Calculated properties

vdW-DF2 predicts that Mn1 Te4 Zn3 (P$\bar{4}$2m) (-1.6% biaxial strain parallel to (110)) has a maximum local spin moment of 4.093 Bohr magnetons.